{"formula": "free-standing Hf0.5Zr0.5O2 slab (parent phase: tetragonal P42/nmc, orientation: (101), cation layers: 3)", "case": "indexed on a 3.6 × 3.6 × 5.2 Å cell, Hf and Zr in alternate planes, in-plane lattice relaxed, with areas as cut, bare", "xc": "r2SCAN+rVV10", "remark": "not checked against measurements; the film left that phase as it relaxed, and what it became depends on the search", "average bond length d_avg in cation layer 1 from the surface (mean of both sides of the slab) [angstrom]": 2.162, "average bond length d_avg in cation layer 2 from the surface (mean of both sides of the slab) [angstrom]": 2.161}
{"formula": "a free-standing (010) film of 8 cation layers cut from polar orthorhombic (Pca21) ZrO2", "case": "polar axis c, with 2 H2O taken up on each face per 27 Å² cell", "xc": "r2SCAN+rVV10", "remark": "not checked against measurements", "average bond length d_avg in cation layer 1 from the surface (mean of both sides of the slab) [angstrom]": 2.139, "average bond length d_avg in cation layer 2 from the surface (mean of both sides of the slab) [angstrom]": 2.150, "average bond length d_avg in cation layer 3 from the surface (mean of both sides of the slab) [angstrom]": 2.150, "average bond length d_avg in cation layer 4 from the surface (mean of both sides of the slab) [angstrom]": 2.149}
{"formula": "free-standing HfO2 slab (parent phase: tetragonal P42/nmc, orientation: (112), cation layers: 8)", "case": "(a, b, c) = (3.6, 3.6, 5.2) Å for indexing, bare slab in a (1 × 2) simulation cell", "xc": "r2SCAN+rVV10", "remark": "not checked against measurements; it may have no barrier to the lower form; only metastable", "average bond length d_avg in cation layer 1 from the surface (mean of both sides of the slab) [angstrom]": 2.068, "average bond length d_avg in cation layer 2 from the surface (mean of both sides of the slab) [angstrom]": 2.097, "average bond length d_avg in cation layer 3 from the surface (mean of both sides of the slab) [angstrom]": 2.144, "average bond length d_avg in cation layer 4 from the surface (mean of both sides of the slab) [angstrom]": 2.128}